First-principles data

detailed balance with unit sticking on rev-vdW-DF2 gives Ni(Me-amd)2 adsorbed on Al/Ni-terminated NiAl(110) (Me-amd: N,N'-dimethylacetamidinate) (remark: this method missed its lab check on binding energies) a log10 k_des(200 °C) in s⁻¹ of -13.2, a log10 k_des(300 °C) in s⁻¹ of -7.2 and a log10 k_des(400 °C) in s⁻¹ of -3.0.
r2SCAN+rVV10 with HSE06 band edges gives a nickel interstitial defect (Ni_i) in orthorhombic germanium monoselenide (remark: a lower state may be missing; less sure for a partly filled d or f shell) an ε(+/0) − Ev of 0.45 eV and an Ec − ε(+/0) of 0.91 eV.
rev-vdW-DF2 gives adsorbed C2H6 on ε-TaN(10-11) (N termination) (remark: this method missed its lab check on binding energies) an adsorption Gibbs free energy ΔG_ads(T, p) at T = 200 °C and p = 10 Pa, harmonic approximation of 0.51 eV, an adsorption Gibbs free energy ΔG_ads(T, p) at T = 300 °C and p = 10 Pa, harmonic approximation of 0.73 eV and an adsorption Gibbs free energy ΔG_ads(T, p) at T = 400 °C and p = 10 Pa, harmonic approximation of 0.94 eV.
r2SCAN predicts that vanadium incorporated on the silicon sublattice in 4H-carborundum (4H, site Si_k, q = -1, 2S = 2) has an on-site force constant of V along the softest direction of 15.2 eV/Å², a middle eigenvalue of the on-site force-constant matrix of V of 20.7 eV/Å² and an on-site force constant of V along the stiffest direction of 20.7 eV/Å².
rev-vdW-DF2//r2SCAN+rVV10 gives the reaction SiMe3(NMe2) → C5H14NSi* + H* (by C-H scission; SiMe3(NMe2) = (dimethylamino)trimethylsilane) on bare Cu(100) slab (supercell area of 1.01 nm²) (remark: not checked against measurements) a final-state energy with products adsorbed, relative to reactants at infinite separation of -0.30 eV.
r2SCAN+rVV10//rev-vdW-DF2 predicts that O2 on Rh(111) with 9.9 preadsorbed O atoms per nm² (A = 1.01 nm²) (remark: the same calculation in rev-vdW-DF2 missed its lab check on clean surfaces; the layer rearranges into a higher form than its reference, and a lower one may exist; the search may have missed a lower arrangement of the layer; the slab's lower magnetic state isn't used) has an adsorption energy (negative values indicate binding) of -0.30 eV.
RPBE//rev-vdW-DF2 predicts that cleavage of hydrogen from surface-bound CH3C(CH)NH2, with CH3C(CH)NH and H both staying adsorbed, on CoSi2(111) terminated by silicon has an activation barrier relative to the adsorbed reactant of 0.85 eV.
DD-PBE0 on r2SCAN+rVV10 geometries predicts that rutile-type TiO2 with 1 Zr substituted for Ti per 8 formula units (biaxially strained (001) film, ε = +2%, space group C2) (remark: not checked against measurements) has a calculated band-gap energy of 3.4 eV.